First-principles data

transition-state theory on PBEsol with r2SCAN+rVV10's prefactor run on isolated Ag adatom at a close-packed step edge of Pt(100) (remark: the same calculation in r2SCAN+rVV10 missed its lab check on barriers) finished: k_hop,down per path (T = 25 °C) = 10 s⁻¹, k_hop,down per path (T = 100 °C) = 2000 s⁻¹, k_hop,down per path (T = 250 °C) = 800000 s⁻¹, k_hop,down per path (T = 400 °C) = 2.2e+07 s⁻¹